DFT results

isolated Al adatom on Ti(0001) under 3% biaxial compressive strain by RPBE (remark: not checked against measurements; probably depends on the cell's size; the clean slab's structure differs between functionals) -> hopping barrier along the easiest diffusion direction 0.019 eV